Calculated properties

In-Zn-O in the amorphous phase (In:Zn at. ratio 1:2), O atom (bonded to 1 In and 3 Zn; 2.95 Å from the defect) at an O vacancy (charge 0; the missing O was bonded to 1 In and 3 Zn; nearest metals Zn at 1.5 Å, Zn at 1.7 Å, Zn at 1.8 Å, In at 2.8 Å and In at 2.9 Å) | DFT-r2SCAN (remark: not checked against measurements; a learned potential made the glass; with the core hole its sign may differ) | O 1s XPS binding energy shift (initial-state approximation) referenced to the mean of all O sites in the defect-free film: 0.17 eV | change in the atom's initial-state O 1s binding energy on introducing the defect: 0.07 eV
Pd_2 adsorbed on TMS-functionalized α-cristobalite SiO2(101) (2.4 O-TMS and 2.4 OH groups per nm²), without surface reaction | r2SCAN+rVV10 (remark: this method missed its lab check; may include a change of the surface itself; an atom lies within the surface; rests on an intact structure that is metastable against reacting with the surface) | E(heaped or upright) − E(flat-lying): 0.41 eV
reaction MoH2Cp2* + H* → MoHCp2* + H2* on Mo(111) | r2SCAN+rVV10//rev-vdW-DF2 (remark: the same calculation in rev-vdW-DF2 missed its lab check; an adsorbate's ring lies on the surface, and has nearly left its metal; the barrier may be far too high, as the path may not begin at the reactant's lowest pose) | ΔE‡ from the separately adsorbed reactants: 3.16 eV
protonolysis reaction TaHBr4(g) + H2(g) → TaH2Br3(g) + HBr(g) | transition-state theory with Eckart tunneling on ωB97M-V//ωB97X-D3(BJ) (remark: this method missed its lab check on rates) | log10 per-collision reaction probability (HPL, 100 °C): -20.6 | log10 per-collision reaction probability (HPL, 200 °C): -16.9 | log10 per-collision reaction probability (HPL, 300 °C): -14.4 | log10 per-collision reaction probability (HPL, 400 °C): -12.7
In2O3 (Ia-3) with P on 3.12% of the In sites (9.5×10²⁰ cm⁻³), periodic array of neutral dopants, site beside 6 O, at the undoped r2SCAN lattice, site symmetry 2, no spin-orbit coupling | LAK on r2SCAN geometries (remark: not checked against measurements) | calculated in-gap impurity band centroid above the valence band edge: 0.19 eV | calculated low-energy edge of the impurity band in the forbidden gap, measured from the VB top: 0.02 eV | calculated energy above the VBM of the top of the impurity band in the bandgap: 0.36 eV | occupancy of the in-gap impurity band: 100 % | degree of localisation on P of the impurity band in the gap: 0.0 % | weight on the first coordination shell of P of the impurity band (IB) within the bandgap: 36 %
Si (silicon), As–S complex (As(Si)–S(Si)), charge 0, spin 1/2, about Cs symmetry, nucleus: Si with 4 Si at 2.35 to 2.37 Å, 3.75 Å from the atom with the most spin, mean of 2 alike | DFT-HSE06 (remark: the cell is far too small for this state; the isotropic part lacks core polarization) | ²⁹Si principal hyperfine coupling constant (smallest in magnitude): -16.9 MHz | intermediate-magnitude principal value of the ²⁹Si hyperfine tensor: -18.1 MHz | largest-magnitude principal value of the ²⁹Si hyperfine tensor: -20.1 MHz
dissociative electron ionisation of an isolated W(CO)3(N2) molecule into W(CO)3⁺, neutral N2 and 2 outgoing electrons | CCSD(T)//ωB97X-D3(BJ) (remark: not checked against measurements) | thermochemical threshold at 0 K: 9.02 eV
amorphous InGaZnO4 (cooled at 3 K/ps), Ga atom (with a share of the trapped electrons; neighbours O at 1.84, 1.96 and 1.97 Å; nearest metal Zn at 2.44 Å; 1.64 Å from the defect) at an O vacancy holding one H (charge -1; as H on metal; the missing O was bonded to 2 Ga and 2 Zn; nearest metals Ga at 1.6 Å, Zn at 1.7 Å, Zn at 2.0 Å, Ga at 2.5 Å and Zn at 3.4 Å) | DFT-r2SCAN (remark: a learned potential made the glass; it may ionize in a larger cell; metals trap two of the electrons, and in HSE06 such forms are almost never as stable as charge +1) | change in s-orbital occupation in the atomic sphere relative to the same atom in the defect-free structure: 0.12
In-Zn-O in the amorphous phase (In:Zn at. ratio 2:1), In atom (bonded to 6 O; 3.60 Å from the defect) at an O vacancy holding one H (charge +1; as H on metal; the missing O was bonded to 4 In; nearest metals In at 1.9 Å, In at 2.1 Å, In at 2.4 Å, In at 2.6 Å and In at 3.3 Å) | DFT-r2SCAN (remark: such values missed their lab check, which had only other elements; a learned potential made the glass) | ¹¹⁵In NMR quadrupolar coupling parameter C_Q: -128 MHz | ηQ: 0.62
Ge at an Cu site in a-Cu50Ta50, site-averaged | DFT-r2SCAN (remark: a learned potential made the glass) | net atomic charge of Ge from Bader analysis: -0.80 e | Bader atomic volume of Ge: 16.1 Å^3 | local magnetic moment of Ge: 0 μB | nearest-neighbor distance of Ge: 2.38 Å
Ge(100)-(2×1):H, one H per surface dimer atom, reaction Ge-H* + SiH2Cl2 → Ge-Cl* + SiH3Cl (ligand's swap with surface hydrogen), 1.28 nm² simulation cell | r2SCAN+rVV10 | zero-point vibrational contribution to the activation energy out of the adsorbed precursor state: -0.02 eV | zero-point energy correction to the transition-state energy relative to the separated reactants: 0.00 eV | ZPE contribution to the adsorption energy of the precursor state before reaction: 0.02 eV | zero-point vibrational contribution to the energy of reaction, from isolated reactants to isolated products: -0.01 eV
solid C6H14S2Te (SMILES CC(C)S[Te]SC(C)C), crystalline molecular solid, P-1 symmetry, primitive-cell Z = 2 | r2SCAN+rVV10//rev-vdW-DF2 (remark: the same calculation in rev-vdW-DF2 missed its lab check on differences between like compounds; melting and decomposition are ignored) | log10 vapour pressure (Pa) at 25 °C: -0.7 | log10 vapour pressure (Pa) at 75 °C: 1.7 | log10 vapour pressure (Pa) at 125 °C: 3.5 | log10 vapour pressure (Pa) at 175 °C: 4.9 | equilibrium sublimation temperature at p = 1 Torr: 359 K
2-atom Mn cluster on the Ta(110) surface, lowest-lying isomer found, unreacted with the support | r2SCAN+rVV10 (remark: this method missed its lab check) | Eb = [n E_adatom/slab − E_cluster/slab − (n − 1) E_slab]/n: 0.02 eV | single-atom removal energy, referenced to an isolated adatom on the surface: 0.04 eV | Eb/n relative to isolated gas-phase atoms (positive = bound): 3.47 eV
Co (P63/mmc), under a constant hydrostatic tension of 2 GPa, in shear on (0001) along [1-100], other stresses relaxed, stress and strain counted from the hydrostatic state | DFT-PBEsol (remark: not checked against measurements) | ideal shear strength (first maximum of the true stress): 7.61 GPa | engineering shear strain γ at the ideal shear strength: 9.3 %
H3PO4-induced splitting of Ga(OH)2(H2O)-PH2 (GaP model cluster) at its Ga–P bond under aqueous conditions, extra explicit waters: 4, etchant: 1 M, path: new group binds to the metal first | ωB97M-V/C-PCM//B3LYP-D4 (remark: this method missed its lab check; in ωB97M-V/SMD it lies below a neighboring minimum, so is no barrier from that side; includes the metal's uptake of water; the metal may hold too few waters) | Gibbs free energy of TS3 (Ga-P bond cleavage) relative to the separated reactants at 25 °C: -29.6 kJ mol⁻¹
conversion of adsorbed CHC(O)CHCO and adsorbed oxygen into adsorbed CC(O)CHCO and adsorbed OH on Rh(100) | harmonic transition-state theory on r2SCAN+rVV10//rev-vdW-DF2 (remark: the same calculation in rev-vdW-DF2 missed its lab check on barriers) | log10 of the forward reaction rate per site in s⁻¹ at unit coverages and 200 °C: 2.4 | log10 of the forward reaction rate per site in s⁻¹ at unit coverages and 300 °C: 4.2 | log10 of the forward reaction rate per site in s⁻¹ at unit coverages and 400 °C: 5.4 | log10 of the reverse reaction rate per site in s⁻¹ at unit coverages and 300 °C: 4.1
the reaction AlCl3* → AlCl2* + Cl* on Al-terminated Al3Ta(110) precovered with 17.2 Al per nm², 1.4 nm² cell | r2SCAN+rVV10//rev-vdW-DF2 (remark: the same calculation in rev-vdW-DF2 missed its lab check on clean surfaces' barriers; the saddle has no imaginary mode on a rigid slab) | ETS − EIS, with the adsorbed reactant as initial state: 0.42 eV | saddle-point energy with respect to the gaseous reactant: -0.79 eV | transition-state destabilisation relative to the clean surface, both energies referenced to the gas (positive = less stable): 1.01 eV
H loss from adsorbed SiH2I2 to give SiHI2* and H* on Ni/Si-terminated NiSi(111) with 7.8 atoms/nm² of predeposited Ni, periodic surface cell of 1.16 square nanometres | harmonic transition-state theory on RPBE//rev-vdW-DF2 (remark: the path may rise further; only an estimate, as no saddle converged; further bonds break past the saddle) | log10 of the fraction of gas-phase collisions with the surface that lead to reaction at 300 °C: 0.0
missing O atom near the interface of noncrystalline SiO2 with the β-Ga2O3(-201) surface, 1.0 Å into the β-Ga2O3 from interface 1, at a site bonded to 3 Ga + 1 Si | DFT-HSE06 (remark: one site in one model; a metastable level; not converged with the cell's size; this method missed its lab check) | charge transition level (CTL) +2/+1 with the β-Ga2O3 VBM set to zero: 3.92 eV | transition level below conduction band of β-Ga2O3 (+2/+1): 0.27 eV | Et − Ev (+2/+1), a-SiO2: 4.78 eV | CTL (+2/+1) depth below the a-SiO2 CBM: 2.69 eV
bare monoclinic HfO2(-111), surface Hf atom (bonded to 6 O, and to Cl of the adsorbate; 1.1 Å below the adsorbate-free surface's top heavy atom; one of 2 alike) beside intact adsorbed TaCl5, coverage 0.76 per nm² | r2SCAN on r2SCAN+rVV10 geometries | initial-state Bader charge of Hf (no core hole): 2.64 e | Bader atomic charge q(Hf) in the core-hole final state, hole charge counted: 2.77 e | spread of initial-state Hf 4f7/2 binding-energy shifts over like sites (maximum minus minimum): 0.14 eV
4H-silicon carbide (P63mc), B–Mg complex (B(C)–Mg(Si)), on the quasi-cubic site of C and the quasi-cubic site of Si, net spin 1 μB at charge +2 and 2 μB at charge +1 | DFT-HSE06 (remark: it has rearranged away from the named sites; one charge is never the lowest (negative U); the same atoms are lower as another defect; from an extrapolated curve; such barriers missed their lab check, and real ones can be far lower) | classical electron capture barrier at charge +2 from the configuration coordinate diagram: 0.76 eV | classical hole trapping barrier from configuration-coordinate potential energy curves, defect charge +1 before capture: 0.88 eV
SiMe4 adsorbed on bare GaAs(110), coverage 0.74 per nm², intact | r2SCAN+rVV10 | surface deformation energy: 0.01 eV | ΔE_def of the adsorbate: 0.03 eV | adsorbate-surface interaction energy E_int at the adsorbed geometry: -0.51 eV | nonlocal dispersion contribution to the adsorption energy: -0.31 eV
amorphous ZrO2 on amorphous Al2O3, O atom (bonded to 1 H at 0.98 Å and 2 Zr at 2.21 to 2.31 Å; bonded to the added H; 5.4 Å into the amorphous ZrO2 from the interface) at interstitial H (charge +1; 5.1 Å into the amorphous ZrO2 from the interface) in a stack | HSE06 ΔSCF (remark: atoms' shifts narrowly missed their lab check; one small model of the interface; includes a wider rearrangement of the stack) | O 1s chemical shift relative to the same atom in the absence of the defect: 1.73 eV
Mg3CdTe4 (P-43m), Au-for-Mg substitution (Au(Mg)), ordered alloy, elemental reference states for all atomic chemical potentials | DFT-HSE06 (remark: not checked against measurements) | formation energy with the Fermi level at midgap: 2.39 eV | equilibrium charge state for a mid-gap Fermi level: -1 e | defect formation energy at the valence band maximum (q = +1): 2.70 eV | defect formation energy at the valence band maximum (q = 0): 2.94 eV | defect formation energy at the valence band maximum (q = -1): 3.76 eV